{"formula": "tetragonal HfCuNi", "sg": "I4mm", "xc": "PET-OMat-S (machine-learned potential)", "bulk elastic modulus [GPa]": 146}